Simulation summary

crystal & system & functional & remark & XPS chemical shift of Hf 4f7/2 from the substrate component [eV] \\
\hline
hydroxylated monoclinic HfO2(-111), with 2.3 terminal OH and 2.3 bridging OH per nm² & Hf atom (in C6H17HfN2O; bonded to 2 N and O, and to 2 O of the surface) of the adsorbed product of the step O-Hf(NEtMe)3* + H2O → O-Hf(NEtMe)2(OH)* + HNEtMe (earlier: Hf(NEtMe)4 binds at O-H and loses NEtMe as HNEtMe), coverage 0.76 per nm² & HSE06 ΔSCF on r²SCAN+rVV10 geometries & its lab check passed, but had no case like this; the product may have lower forms; less sure for a transition metal in a compound & -0.51 \\